Simulation summary

formula	space group	theory	result
1T'''-MoS2	P31m	HSE	theoretical smallest direct band-gap energy E_g,dir 1.00 eV
BaCdS2	#152	HSEsol	theoretical smallest direct band-gap energy E_g,dir 3.14 eV; mass per unit volume 4.34 g/cm3; energy above the convex hull of competing phases 105 meV per atom